Computed values

Q: What does HSE06 on r²SCAN geometries give for the three-layer twin on (111) in zinc telluride [F-43m, No. 216] (both interfaces combined)?
A: The −eΔφ across the fault, going toward the cation face (φ = electrostatic potential) is -0.013 eV.

Q: What does LDA on r²SCAN+rVV10 geometries give for FE Hf0.5Zr0.5O2(111) (Pca2_1) between (111)-oriented rhodium plates with no voltage across them (6 cation planes thick, ordered alloy, fcc Rh strained to fit the film, abrupt single-domain model, polarization counted from cubic fluorite, polarized from bottom to top, with one O vacancy in the outermost layer at the top interface, one per 45 Å², neutral cell) (remark: not checked against measurements)?
A: The defect formation energy of the vacancy (chemical potential from O2 at 0 K, no correction applied) is 3.70 eV.

Task: estimate the r²SCAN+rVV10 result for the reaction C5H13O3Si* + H2O → C5H14O3Si + OH* at a full inhibitor layer of trimethoxy(propyl)silane (bound by Si(nPr)(OMe)3 + H* → SiC5H13O2* + CH4O; 2.0 per nm²) on amorphous TiO2 with 4.1 OH per nm² (1.46 nm² cell) (remark: one patch of a glass that a learned potential made; the reference surface relaxed to a lower form).
Answer: dTS(H–O) of the bond formed in the reaction 1.07 Å, dTS(O–Ti) of the bond formed in the reaction 2.00 Å, dTS(O–H) of the bond cleaved in the reaction 1.45 Å, shorter of the two scissile oxygen–titanium bond distances at the transition state 2.17 Å, oxygen–titanium distance in the transition state for the longer of the two such bonds broken in the reaction 2.29 Å and lower limit on the imaginary-mode wavenumber at the TS 248 1/cm

Task: estimate the transition-state theory with Eckart tunneling on CCSD(T)//ωB97X-D3(BJ) result for the abstraction reaction RhCl3 + H → RhCl2 + HCl in the gas phase (remark: not checked against measurements; in ωB97M-V at 300 °C it's limited by collisions, so only an upper bound; a ground state's spin is unsure; a large T1 diagnostic; needs a change of spin, so may be far slower; overstated, as the saddle lies below the reactants; its basis overbinds saddles with such heavy atoms, so the barrier is probably too low).
Answer: decadic logarithm of the limiting high-pressure rate coefficient k∞ (cm³ molecule⁻¹ s⁻¹) for reaction on the doublet surface at 100 °C -8.7, decadic logarithm of the limiting high-pressure rate coefficient k∞ (cm³ molecule⁻¹ s⁻¹) for reaction on the doublet surface at 200 °C -8.6, decadic logarithm of the limiting high-pressure rate coefficient k∞ (cm³ molecule⁻¹ s⁻¹) for reaction on the doublet surface at 300 °C -8.6 and decadic logarithm of the limiting high-pressure rate coefficient k∞ (cm³ molecule⁻¹ s⁻¹) for reaction on the doublet surface at 400 °C -8.5

Q: What does r²SCAN+rVV10 give for fluorinated MgO(111), with 13.1 bridging F per nm², after replacing 4.4 O per nm² by 2 F each (0.92 nm² cell) (remark: a rebuilt layer, which a real surface needn't reach; from a provisional projection)?
A: The mean ICOHP of the intact back bonds to F before the modification (lifted surface Mg bonded to 2 F of the added atoms) is -1.32 eV and the mean ICOHP of the intact back bonds to F after the modification (lifted surface Mg bonded to 2 F of the added atoms) is -1.14 eV.

Task: estimate the transition-state theory on HSE06-D3(BJ)//r²SCAN+rVV10 result for the ligand transfer Cl* + HCOOH → HCOO* + HCl, which hands HCOO to a top Zn atom (originally bonded to 4 Cl) on δ-ZnCl2(100) (1.82 nm² cell) (remark: r2SCAN+rVV10 missed its lab check on barriers; a lower path may exist).
Answer: log10 of the rate of passing over the activation barrier in s⁻¹ per available site, gas reactant at 1 Torr, 150 °C -7.5, log10 of the rate of passing over the activation barrier in s⁻¹ per available site, gas reactant at 1 Torr, 250 °C -5.9, log10 of the rate of passing over the activation barrier in s⁻¹ per available site, gas reactant at 1 Torr, 350 °C -4.7, log10 of the rate coefficient in s⁻¹ for crossing the activation barrier from the adsorbed state, 150 °C -0.4, log10 of the rate coefficient in s⁻¹ for crossing the activation barrier from the adsorbed state, 250 °C 2.0 and log10 of the rate coefficient in s⁻¹ for crossing the activation barrier from the adsorbed state, 350 °C 3.7

Task: estimate the LAK on r²SCAN geometries result for GaAs (F-43m) with Sn on 3.12% of the Ga sites (6.9×10²⁰ cm⁻³) (periodic array of neutral dopants, at the undoped r2SCAN lattice, no spin-orbit coupling) (remark: the same calculation in HSE06 missed its lab check).
Answer: theoretical electron-induced band gap change in the pristine host (jellium model, equal carrier density) -0.007 eV

Task: estimate the rev-vdW-DF2//r²SCAN+rVV10 result for the reaction Hf(NMe2)3* → Hf(NMe2)2* + NMe2* (further dissociation; following Hf(NMe2)4 → Hf(NMe2)3* + NMe2*; the grafted Hf is bonded to one N of the surface) on bare β-Si3N4(0001) (cell cross-section 1.50 nm² parallel to the surface) (remark: not checked against measurements; a lower path may exist; other bonds change too).
Answer: barrier height with respect to the start of the path 3.59 eV, reverse barrier 2.24 eV and Ea,overall (largest energy increase from any state to a later one) 3.59 eV

Task: estimate the optB88-vdW//rev-vdW-DF2 result for the reaction Ru(acac)3(g) + 9 (CH3)2NNH2(g) → Ru(s) + 9 CH3NCH2(g) + 9 HCN(g) + 6 CO(g) + 39/2 H2(g) (acac: acetylacetonate) (remark: this method missed its lab check, putting depositions too far uphill).
Answer: reaction energy (electronic) 24.29 eV, reaction free energy at 200 °C with each gas at 1 bar -4.64 eV, reaction free energy at 300 °C with each gas at 1 bar -9.47 eV and reaction free energy at 400 °C with each gas at 1 bar -14.35 eV

Task: estimate the r²SCAN-D4//PBE0-D3(BJ) result for the gas-phase reaction Ir(cod)Cp → IrCp + cod (cod: 1,5-cyclooctadiene) (remark: not checked against measurements).
Answer: reaction enthalpy ΔrH at T = 298 K 494.7 kJ mol⁻¹

Task: estimate the HSE result for an O–vacancy defect pair (O(N)–V(Si)) in disilicon dinitride oxide [Cmc2_1, No. 36] (charge -2, spin 1/2, about C1 symmetry, nucleus: N with 2 Si at 1.66 Å, with the most spin).
Answer: ¹⁴N principal hyperfine coupling constant (smallest in magnitude) 6.20 MHz, ¹⁴N principal hyperfine coupling constant (middle by magnitude) 7.64 MHz, principal ¹⁴N hyperfine coupling constant of largest magnitude 105 MHz and core-polarization correction to the ¹⁴N Fermi-contact hyperfine coupling -32.4 MHz

Q: What does PBE0-D3(BJ)//ωB97X-D3(BJ) give for dissociative electron ionisation of an isolated MoF4Cl molecule into MoF3Cl⁺, atomic fluorine and 2 outgoing electrons (remark: not checked against measurements)?
A: The Eth (thermochemical, 0 K) is 13.07 eV.

Q: What does RPBE + Boltzmann transport with electron-phonon scattering give for rock salt lanthanum monosulfide (remark: the same calculation in r2SCAN missed its lab check on Hall coefficients for a constant mean free path; without dispersion, so weakly bound layers or chains may lie too far apart)?
A: The normal Hall coefficient at 295 K (low field, negative for n-type conduction) is -3.01 ×10⁻¹⁰ m³/C and the μ_Hall (T = 295 K, e-ph scattering only) is 15 cm² V⁻¹ s⁻¹.

Task: estimate the RPBE//rev-vdW-DF2 result for the reaction IrH* + H* → Ir* + H2* on Si-terminated IrSi(011) (axes b < a < c) (remark: this method puts whole depositions too far uphill).
Answer: reaction energy with each species adsorbed separately 0.73 eV

Q: What does HISS give for a V_O filled by one H in amorphous In-Zn-O, In:Zn = 1:3 (n-type limit (EF at the CBM), references ½O2 and ½H2) (remark: a learned potential made the glass; not checked against measurements)?
A: The standard deviation of the site-dependent formation energy for the charge state q = +1 is 0.38 eV.

Q: What does rev-vdW-DF2 give for the reaction 2 Ni(PF3)4(g) + SiCl4(g) + 2 H2(g) → Ni2Si(s) + 8 PF3(g) + 4 HCl(g) (remark: this method missed its lab check, putting depositions too far uphill)?
A: The reaction energy (electronic) is 5.15 eV, the reaction free energy at 200 °C with each gas at 1 bar is -0.68 eV, the reaction free energy at 300 °C with each gas at 1 bar is -1.78 eV and the reaction free energy at 400 °C with each gas at 1 bar is -2.86 eV.

Q: What does ωB97M-V//r²SCAN+rVV10 give for acetylacetone (enol) adsorbed on chlorinated monoclinic HfO2(-111), with 2.3 terminal Cl and 6.9 bridging Cl per nm² (adsorbed without dissociation, 0.76/nm²) (remark: not checked against measurements)?
A: The adsorption energy (negative if bound) is -0.64 eV.

Q: What does PBE0-D3(BJ)/SMD//B3LYP-D4 give for HCl-induced splitting of InCl2(H2O)-AsH2 (InAs model cluster) at its In–As bond under aqueous conditions (explicit solvation by 3 extra waters, 1 molar etchant in preassociated form, bond from metal to entering group formed first) (remark: this method missed its lab check; in ωB97M-V/SMD it lies below a neighboring minimum, so is no barrier from that side; the vibrations don't confirm a saddle; includes the metal's uptake of water; the metal may hold too few waters)?
A: The Gibbs free energy change from the isolated reactants to transition state 3 (indium–arsenic bond scission) at 25 °C is 15.9 kJ mol⁻¹.

Task: estimate the GGA-PBEsol result for an Al self-interstitial in Mo3Al [Pm-3n, No. 223] (remark: not checked against measurements).
Answer: effective formation energy at 300 °C and exact stoichiometry 7.08 eV

Q: What does HSE give for Ga-site Si with added H close to the a-HfO2/a-InGa3Zn2O8 interface (depth in a-InGa3Zn2O8 = 3.0 Å, relative to interface 1) (remark: one site in one model; not checked against measurements)?
A: The binding energy Eb referenced to an isolated H atom, positive for a bound state, for the Fermi level at the valence band maximum of amorphous InGa3Zn2O8 is 5.76 eV, the energy released on binding a free H atom, with the Fermi level at mid-gap of amorphous InGa3Zn2O8 is 4.33 eV and the Eb(H) at EF = EC of a-InGa3Zn2O8 (vs. free H atom, Eb > 0 means bound) is 2.90 eV.

Task: estimate the B3LYP-D4/C-PCM with 12 explicit outer waters result for the dication [Ni(C2H7NO)(H2O)4]²⁺ in water (octahedral, triplet, ligand bound by 1 alcohol OH and 1 amine N, protonated at coordinated alcohol O; ligand, in any protonation state: ethanolamine).
Answer: avg. d(Ni–N_amine) 2.075 Å, mean bond length from Ni to the ligand's alcohol OH 2.143 Å, mean Ni–O(water) bond distance 2.115 Å, no. of H-bonds donated to outer H₂O 9 and number of HOH···solute hydrogen bonds from the outer waters 4

Q: What does r²SCAN ΔSCF give for an O atom (neighbours In at 2.13 Å (which has 5 O), In at 2.24 Å (5 O), In at 2.29 Å (5 O), In at 2.52 Å (6 O); 2.71 Å from the defect) at an O vacancy (charge +2; the missing O was bonded to 3 In; nearest metals In at 2.2 Å, In at 2.4 Å, In at 2.6 Å, In at 3.2 Å and In at 3.6 Å) in amorphous In2O3 (remark: not checked against measurements; a learned potential made the glass; without the cell's charged background, about 0.2 eV higher per unit of positive charge)?
A: The O 1s BE shift vs. mean O BE of the defect-free film is 0.22 eV.

Task: estimate the LDA result for a parallel bilayer of Bi2Se3 on InSe in AbbA AbCaB stacking (sites lettered from the bottom, anions in capitals, strained to a common lattice) (remark: not checked against measurements).
Answer: energy relative to AbbA BcAbC stacking 97.22 meV per unit cell, van der Waals gap (distance between facing atomic planes) 3.559 Å and ΔV (top vacuum − bottom vacuum) -48.8 mV

Q: What does r²SCAN+rVV10 give for HfO2 with the monoclinic P21/c structure, Fe acceptors on 12.5% of the cation sublattice, O-site vacancies (3.12%) providing charge compensation (fully relaxed Hf28Fe4O62 supercell, one special quasi-random structure)?
A: The volumetric mass density is 9.475 g/cm^3 and the effective polar phonon wavenumber is 340 1/cm.

Task: estimate the HSE06 ΔSCF result for a Ga atom (bonded to 3 O at 1.78 to 1.92 Å and 1 N at 1.97 Å; 2.5 Å from the defect's centre; 1.2 Å into the amorphous SiO2 from the interface at the N face (000-1) of GaN) at interstitial H (charge +1; 3.6 Å into the amorphous SiO2 from the interface at the N face (000-1) of GaN) in a stack of SiO2/GaN stack with interfaces on the polar GaN faces (remark: atoms' shifts narrowly missed their lab check; one small model of the interface; includes this model's interface dipole).
Answer: EB(Ga 2p) − ⟨EB⟩(Ga 2p inside defect-free GaN) 1.10 eV

Task: estimate the HSE result for an O self-interstitial in cubic yttria (charge +1, spin 1/2, about C1 symmetry, nucleus: O with 1 O at 1.32 Å and 3 Y at 2.29 to 2.97 Å, part of the defect and with the most spin).
Answer: isotropic ¹⁷O hyperfine constant A_iso -44.8 MHz, ¹⁷O dipolar hyperfine coupling T (A∥ = a_iso + 2T) -93.6 MHz, ¹⁷O quadrupolar coupling constant CQ 15.1 MHz, asymmetry parameter of the electric-field-gradient (EFG) tensor 0.81, local spin population from Voronoi analysis 0.527 electrons and integrated s spin density inside the atomic PAW sphere 0.009 electrons

Task: estimate the r²SCAN + Boltzmann transport with a constant mean free path result for Hf2Al3 [Fdd2, No. 43] (at the r2SCAN equilibrium geometry, lattice constants ordered c < a < b) (remark: not checked against measurements).
Answer: transverse ordinary magnetoresistance Δρ/ρ0 (three-axis mean, B × mean free path = 100 T·nm) 1.6 %, transverse ordinary magnetoresistance Δρ/ρ0 (three-axis mean, B × mean free path = 1000 T·nm) 44 %, orbital LMR at B × MFP = 100 T nm (mean of three axes) 0.58 % and orbital LMR at B × MFP = 1000 T nm (mean of three axes) 16 %

Task: estimate the rev-vdW-DF2//r²SCAN+rVV10 result for the etch step (*Ge)GeF3 + H(g) → *Ge• + GeHF3(g) (H• breaking the last Ge-Ge back bond; once the site has reacted with 2 F2) on (100)-(2×1) Si0.5Ge0.5 with one F on each dimer atom (simulation cell with a 1.22 nm² cross-section parallel to the surface) (remark: not checked against measurements; one random arrangement of the alloy).
Answer: energy of reaction between the separated reactants and the separated products -1.49 eV

Task: estimate the HSE result for an O atom (bonded to 3 Al at 1.78 to 1.88 Å; 5.8 Å into the amorphous Al2O3 from the interface) in a stack of a-Al2O3-coated ZnO(11-20) (remark: one small model of the interface).
Answer: ground-state IAO charge of O -0.89 e

Q: What does r²SCAN+rVV10 give for Cu adatom on free-standing graphene with a divacancy (where the atom settles on the sheet) (remark: this method missed its lab check)?
A: The absolute out-of-plane displacement from the sheet mid-plane is 0.00 Å.

Task: estimate the PBEsol ΔSCF on r²SCAN+rVV10 geometries result for a surface O atom (bonded to 2 Zn, and to Si of the adsorbate; accepting an H bond from O; 0.8 Å below the adsorbate-free surface's top heavy atom) beside intact adsorbed SiF4 on am-InGaZnO4 with a surface OH concentration of 6.9 per nm² (surface coverage 0.86 nm⁻²) (remark: its lab check passed, but had no case like this; one small patch, and a learned potential made the glass; the surface is metastable, as it has a lower form; a bond of the surface opens).
Answer: BE(O 1s) relative to E_vac of the surface prior to adsorption (single-line experimental calibration) 536.31 eV and EB(O 1s) − EB(substrate O 1s) 1.67 eV

Task: estimate the transition-state theory on rev-vdW-DF2//r²SCAN+rVV10 result for the reaction O-H* + HfCl4 → O-HfCl3* + HCl at a full inhibitor layer of butanethiol (bound by BuSH → C4H9S* + H*; 0.7 per nm²) on amorphous SiO2 after drying, with exposed, strained Si and a free OH coverage of 1.4 per nm² (1.45 nm² surface unit cell, gas-phase pressure of 10 Pa) (remark: not checked against measurements; one patch of a glass that a learned potential made; the slab has a lower form; with estimated vibrations).
Answer: Arrhenius activation energy at 250 °C, relative to the adsorbed state 0.64 eV, base-10 logarithm of the unimolecular rate constant from the adsorbed state in s⁻¹ at 250 °C 7.0, log10 of the reverse rate constant in s⁻¹ at 250 °C 12.1 and log10 γ (γ = reaction probability per collision) at 250 °C -3.0